Compound; Space group; Case; Method; Remark; Result
HfZrO4; P-1; Sc on Zr's site, an ordered alloy; HSE06; -; "distance from the Sc atom to its nearest neighbour, O (charge +2) 2.01 Å; displacement of the Sc atom from the lattice site (charge +2) 0.29 Å; distance from the Sc atom to its nearest neighbour, O (charge +1) 2.06 Å; displacement of the Sc atom from the lattice site (charge +1) 0.21 Å; distance from the Sc atom to its nearest neighbour, O (charge -1) 2.06 Å; displacement of the Sc atom from the lattice site (charge -1) 0.02 Å"
(0001)-oriented wurtzite Al0.67Sc0.33N between short-circuited titanium-terminated TiN(111) electrodes; -; 8 cation planes thick, ordered alloy with zigzag chains of the rarer cation, rock-salt TiN strained to fit the film, abrupt single-domain model, polarized from bottom to top, with one added N atom in the bottom electrode, one per 55 Å², neutral cell, planes counted from the interface that the polarization points away from; r2SCAN+rVV10; "not checked against measurements; the electrode is strained by up to 5.6%; an electrode reconstructed; the added atom left the layer that it was put in"; "out-of-plane polar cation-anion offset in cation plane 7 0.95 Å; out-of-plane polar cation-anion offset in cation plane 8 0.99 Å"
alpha-cristobalite SiO2 (101) surface carrying 4.9 × 10¹⁴ single silanols/cm²; -; band of the O-H stretch of weakly hydrogen-bonded OH bonded to Si (2 modes per cell) at the reacting site after the step O-H* + HfCl4 → O-HfCl3* + HCl, simulation cell of 1.6 nm²; PBEsol; "not checked against measurements; the product may have lower forms; rough, from few k-points"; infrared intensity (per cell, summed over both in-plane directions) 640 km/mol
vacant Si site near the interface of SiO2 on 4H-SiC(1-100); -; interface 2, 5.6 Å deep in SiC (4H polytype), site with C coordination number 4; HISS; "one site in one model; one charge is only metastable; the same calculation in HSE06 missed its lab check"; transition level above valence band of 4H-SiC (-3/-4) 3.84 eV
β-Ga2O3; -; point defect Si_O, 1×10²⁰ cm⁻³ neutral defects, Si relaxed away from the ideal threefold O position shared by two Ga-centered tetrahedra, mean over all directions; HSE06 (partly with r2SCAN force constants) + T-matrix and Boltzmann transport; "the same calculation in r2SCAN missed its lab check; probably a little high, from the phonon mesh"; "reduction of the lattice thermal conductivity at 300 K 20 %; added thermal resistivity at 300 K 16 m K/kW"
the reaction 5 MoOCl4(g) + 32 SiHCl3(g) → Mo5Si3(s) + 29 SiCl4(g) + 11 H2(g) + 5 H2O(g); -; -; ωB97M(2) with measured sublimation enthalpies and rev-vdW-DF2's formation energy of the solid; the same calculation in ωB97M-V missed its lab check; reaction enthalpy at 298 K -20.17 eV
wurtzite AlN; P63mc; Zr on Al's site next to Zr on Al's site, charge +1, spin 1/2, about Cs symmetry, nucleus: Al with 4 N at 1.85 to 1.90 Å, 3.25 Å from the atom with the most spin; HSE06; the isotropic part lacks core polarization; "principal ²⁷Al hyperfine value (smallest in size) 9.11 MHz; principal ²⁷Al hyperfine value (middle in size) 9.61 MHz; principal ²⁷Al hyperfine value (largest in size) 12.0 MHz"
zinc blende AsGa; F-43m; point defect F_As, charge +2, C2v symmetry, atom: the defect's F, with 2 Ga as neighbours; RPBE at r2SCAN's lattice; -; single-atom (Einstein) wavenumber (stiffest axis, with all other atoms held, 64-site cell, one k-point) 202 cm-1
atomic Cl on the Ni-terminated δ-Ni2Si(100) surface; -; a, b, c labelled so that b < a < c, 1.9 Cl atoms per square nanometre, lowest-energy site; rev-vdW-DF2; "this method missed its lab check on pure metals; the clean slab may be magnetic"; adsorption energy (Cl taken from gaseous HCl minus ½ H2, negative if exothermic) -1.28 eV
NbF5 adsorbed on the CH3-precovered Si-terminated NbSi2(10-12) surface (6.5 CH3/nm²); -; A = 1.53 nm²; optB88-vdW//rev-vdW-DF2; "the same calculation in rev-vdW-DF2 missed its lab check on clean surfaces; the surface itself rearranges; an adsorbed state may be short-lived; a ligand has nearly left the adsorbed molecule; may include a further rebuilding of the surface; it binds differently on the clean surface"; change in adsorption energy from the clean surface (positive if weaker) 0.17 eV
H-decorated O vacancy near the interface of amorphous ZrO2 on amorphous Al2O3; -; within non-crystalline Al2O3, 0.9 Å from interface no. 1; HSE06; "one site in one model; this method missed its lab check"; isotropic Zr-91 hyperfine coupling of the atom with the most spin (charge state 0) 55.3 MHz
alpha-GaN; -; N_i-Sc_Ga pair, charge +2, spin 1/2, about Cs symmetry, nucleus: Ga with 4 N at 1.92 to 1.97 Å, 4.68 Å from the atom with the most spin, mean of 2 alike; PBEsol on HSE06 geometries; the sign means little, as η is near 1; quadrupole coupling eQVzz/h of ⁶⁹Ga -9.63 MHz
Si-terminated Mo3Si(110) with 17.7 Si per nm² preadsorbed plus adsorbed atomic F; -; A = 1.35 nm²; rev-vdW-DF2; the search may have missed a lower arrangement of the layer; shortest bond from adsorbate F to surface Si 1.63 Å
(0001) face of beta-Si3N4 carrying 6.0 NH2 sites and 6.0 NH sites per nm²; -; band of the antisymmetric Si-N stretch of N bonded to Hf and two Si (one mode per cell) at the reacting site after the step N-H* + HfBr4 → N-HfBr3* + HBr, simulation cell of 1.5 nm²; rev-vdW-DF2; "not checked against measurements; the product may have lower forms"; infrared intensity (per cell, field normal to the surface) 47 km/mol
a single Cu adatom on Al(111) with Pb in a quarter of its top layer; -; -; r2SCAN+rVV10; the added element's arrangement is assumed; "distance to the nearest Al atom (at the easiest hop's saddle) 2.33 Å; height above the clean surface's outermost atom (at the easiest hop's saddle) 0.84 Å; Bader charge (at the easiest hop's saddle) -0.45 e; magnitude of its Hirshfeld spin moment (at the easiest hop's saddle) 0.00 μB"
reactant complex of the gas-phase ligand exchange TiCpCl3 + AlCl3 → TiCl4 + AlCpCl2; -; 2S+1 = 1; ωB97X-D3(BJ); -; "Ti-C distance (bond that the reaction breaks) 2.30 Å; Ti-C Mayer bond order (bond that the reaction breaks) 2.31; Al-Cl distance (bond that the reaction breaks) 2.11 Å; Al-Cl Mayer bond order (bond that the reaction breaks) 1.11; Ti-Cl distance (bond that the reaction forms) 3.85 Å; Ti-Cl Mayer bond order (bond that the reaction forms) 0.04"